compound & space group & theory & remark & energy of mixing from In3AlN2P2 and In3AlN2Sb2 in the Cm structure [meV/atom] \\
\hline
In$_3$AlN$_2$SbP & Cm, #8 & PET-OMAD-S (machine-learned potential) & doubtful: the cell and its end members may not have kept one structure & 25.30 \\